Calculated properties

With r²SCAN, we obtain for Y7Ru2Te2 (Imm2) a volume of 27.0 Å³/atom. With r2SCANh, we obtain for ZnMoN2 (P63mc) a net moment of 0.00 μB/atom. Calculations on Heusler Ni2NbGa with PBEsol yield a net moment of 0.00 μB/atom. With r2SCAN+rVV10, we obtain for Sr2BiFeSe5 (Pnma) an energy of formation of -1.26 eV/atom. Calculations on YRh6As4 (P-6m2) with r²SCAN yield a shear modulus of 60 GPa and a Young's modulus of 163 GPa. Calculations on Nb4AlC3 MAX phase with r²SCAN yield a net moment of 0.00 μB/atom. With r²SCAN, we obtain for MoMnB2 (Amm2) an energy of formation of -0.49 eV/atom. Calculations on Al4SnC4 (P6_3mc) with r²SCAN yield a density of 4.06 g/cm³, an energy above competing phases of 212 meV/atom and a cohesive energy of 5.30 eV/atom.